tetragonal HgPbS₂ (space group P-4m2, No. 115)
functional: DFT-HSE06
mean electron mass: 0.29 electron masses